Computed values

crystal	symmetry	case	theory	remark	calculated minimum vertical band gap [eV]	experimental value
Hg<sub>2</sub>Ge<sub>2</sub>N<sub>3</sub>Cl<sub>3</sub>	#146	-	HSE06@PBE	-	1.361	-
TiSSe	P3m1	on the lattice of HfSSe	DFT (LDA)	doubtful: the gap is so narrow that the bands may be crossed or inverted	0.187	-
tungstenite (WS<sub>2</sub>)	#194	-	WC	-	1.788	smallest direct gap = 2.0 eV (300 K, A exciton transition energy, exciton binding not added)
cubic PbTiO3	Pm-3m	started as Pmmm	MS2	-	1.851	-
rhombohedral MoS<sub>2</sub>	-	+2.25% biaxial (0001) strain at constant perpendicular cell length	HSE06@PBE	-	1.989	-
Ba<sub>2</sub>ScNbO<sub>6</sub>	#25	-	DFT-HSE06	-	2.660	-
PbSiN2	P3m1	+0.5% biaxial strain in the (0001) plane	r2SCAN+rVV10	-	1.680	-
WTe<sub>2</sub>	-	nanosheet, uniaxial strain ε<sub>yy</sub> = -0.8%, y in-plane and ⊥ shortest lattice vector	HSE06@PBE	doubtful: the step to a band edge, which was taken from another method's bands, may not hold here	1.838	-